| crystal | space group | functional | remark | result |
|---|---|---|---|---|
| Cs2U3Se8 | No. 12 | r2SCAN+rVV10 | - | net μ_spin (SOC) 1.87 μB per formula unit |
| Ca2NdBiO6 | No. 146 | DFT (r2SCAN) | 4f levels left out | energy above the convex hull 25 meV/atom; density 5.88 g/cc; heat of formation with spin-orbit effects included -2.546 eV per atom |
| BaPt2In5 | Immm | DFT (r2SCAN) | - | 5p orbital population per Ba atom (occupied states) 6.0; band center ε_5p − E_F of occupied Ba states -13.79 eV; 5d orbital population per Pt atom (occupied states) 9.1; band center ε_5d − E_F of occupied Pt states -3.38 eV; 5s orbital population per In atom (occupied states) 1.2; band center ε_5s − E_F of occupied In states -5.66 eV |
| NaTl2GaBr4 | No. 10 | hybrid DFT (HSE06) | - | calculated min. direct gap 2.27 eV; calculated E_g^SOC 2.05 eV; calculated minimum direct band gap with spin-orbit coupling 2.12 eV |
| Cs2RbIrO6 | No. 225 | DFT (r2SCAN) | - | energy above the convex hull 66 meV/atom; E_coh 3.75 eV per atom; density 5.50 g/cc; heat of formation with spin-orbit effects included -1.125 eV per atom |
| PtTlH4 | C2/c | DFT (r2SCAN) | - | bare plasma frequency ω_pl 1.81 eV; Fermi velocity v_F (rms) 6.58 ×10⁵ m/s; figure of merit ρ_0λ 109 ×10⁻¹⁶ Ω m²; minimum plasma energy ħω_p 0.75 eV; ω_p,max 2.92 eV; product of resistivity and electron mean free path along the most favourable axis 44.4 ×10⁻¹⁶ Ω m² |
| CaFeSn(PO4)3 | No. 161 | r2SCAN+U | - | in-plane (ab) hole effective mass 1.7 m₀; effective mass of holes in the c direction 9.1 m₀ |
| Sc6NbTe2 | No. 189 | DFT (r2SCAN) | - | Sc 3d contribution to N(E_F) in states per eV per Sc atom 1.05; Nb 4d contribution to N(E_F) in states per eV per Nb atom 0.50; Te 5s contribution to N(E_F) in states per eV per Te atom 0.011; Te 5p contribution to N(E_F) in states per eV per Te atom 0.054 |